Ge3Te4 (C2/m) by r²SCAN+rVV10 -> interband ε2 (0.5 eV) 34, interband ε2 (0.75 eV) 26, interband ε2 (1 eV) 15, interband ε2 (1.25 eV) 15, interband ε2 (1.5 eV) 19, interband ε2 (2 eV) 21
SrCaSn(PO₄)₂ (P2₁/m, #11) by r²SCAN shifted to the HSE06 gap -> onset of direct absorption at 1 per μm 5.60 eV, calculated onset above band gap 0.00 eV, onset of direct absorption at 10 per μm 5.61 eV, direct absorption at 589 nm 0.00 per μm, efficiency of an ideal solar cell 0.5 μm thick by direct absorption 0.0 %
ordered Ba₀.₅Sr₀.₂₅Ca₀.₂₅ (P2/m, #10) by r²SCAN -> plasma frequency 1.84 eV, rms Fermi velocity 2.64 ×10⁵ m/s, resistivity times mean free path 42.2 ×10⁻¹⁶ Ω m², lowest plasma frequency 1.55 eV, highest plasma frequency 2.20 eV, resistivity times mean free path along best axis 31.1 ×10⁻¹⁶ Ω m²
Ca₂MgAu₉Zn₂ (C222, #21) by r²SCAN -> reflectance (450 nm) 63 %, reflectance (550 nm) 71 %, reflectance (633 nm) 70 %, reflectance (650 nm) 69 %
C₁₄H₃₄CuN₄O₁₈S₂ (P1̄, #2) by HSE -> sizes of the largest moments within atomic spheres (Cu) 0.80 μB
Ra₂CaReO₆ (Fm3̄m, #225) by r²SCAN -> energy of formation -2.72 eV per atom
AgRhF4 (Cmmm) by HSE -> calculated least direct gap 2.77 eV, calculated band gap with spin-orbit coupling 2.76 eV
CaPt₄In (F4̄3m, #216) by r²SCAN -> electrons per atom (filled shells, Pt 5d) 9.0, band centre from the Fermi level (filled shells, Pt 5d) -3.21 eV, electrons per atom (filled shells, In 5s) 1.5, band centre from the Fermi level (filled shells, In 5s) -5.01 eV, electrons per atom (filled shells, In 5p) 1.9, band centre from the Fermi level (filled shells, In 5p) -4.01 eV
ordered Sr₀.₅Ca₀.₅Ge₂ (F4̄3m, #216) by HSE -> calculated least direct gap 0.27 eV, calculated band gap with spin-orbit coupling 0.26 eV, calculated least direct gap with spin-orbit coupling 0.26 eV
TlAg₂CrCl₈ (P2/m, #10) by r²SCAN+U+rVV10 -> net moment 0.00 μB per atom
CoVBr₆ (C2/m, #12) by r²SCAN+U+rVV10 -> electron density of states mass 3.3 m_e, effective density of conduction states at 300 K 1.5e+20 per cm³, distance to the next conduction band of its spin 0.02 eV, hole mass 2.1 m_e, hole density of states mass 3.1 m_e, effective density of valence states at 300 K 1.4e+20 per cm³
ordered SnSe₀.₅S₀.₅ (Pmc2₁, #26) by r²SCAN+rVV10 -> mean Bader charge (Sn) 0.94 e, mean Bader charge (Se) -0.88 e, mean Bader charge (S) -1.00 e